Computed values

compound, case, method, remark, nearest-neighbour distance from adsorbate Rh to surface Rh [Å], minimum adsorbate–surface Cl–Rh distance [Å], minimum adsorbate–surface P–Rh distance [Å], Rh–Cl bond length in the adsorbate [Å], Rh–P bond length in the adsorbate [Å], maximum F-P bond length within the adsorbate [Å]
RhCl(PF3) on Cl-precovered Rh(111) (6.0 Cl/nm²), supercell area of 1.01 nm², rev-vdW-DF2, "the layer rearranges into a higher form than its reference, and a lower one may exist; an adsorbed state may be short-lived", 2.44, 2.40, 2.27, 2.34, 2.33, 1.61